Task: estimate the r2SCAN meta-GGA result for Ta2Ru5B4 in Pbam.
Answer: atomic volume 11.5 Å3/atom

Task: estimate the r2SCAN+rVV10 result for Hf7O8N4 in P1.
Answer: atomic volume 11.8 Å3/atom

Task: estimate the r2SCAN meta-GGA result for Cs3Pd3S4 in Cmmm.
Answer: atomic volume 31.4 Å3/atom

Task: estimate the r2SCAN meta-GGA result for Cs2Bi4S7 in C2/m.
Answer: atomic volume 30.4 Å3/atom

Q: What does r2SCAN meta-GGA give for PaO2F in Fm-3m?
A: The atomic volume is 10.3 Å3/atom.

Task: estimate the r2SCAN meta-GGA result for Ti5Ta2B10N2 in R-3m.
Answer: atomic volume 8.9 Å3/atom

Task: estimate the r2SCAN+U result for Cr2V3F12 in P2.
Answer: atomic volume 11.8 Å3/atom

Task: estimate the r2SCAN meta-GGA result for ordered Cs0.5Rb0.5AlF4 in P4/mmm.
Answer: atomic volume 14.7 Å3/atom